DFT results

According to r²SCAN, Ti substituting for Si at the (110) twin boundary in MnP-type NiSi (substituting for Si 1.0 Å from the boundary plane, one solute atom per 0.68 nm²) (remark: not checked against measurements) has an E_seg relative to a substitutional site in bulk NiSi (negative if bound) of -0.01 eV.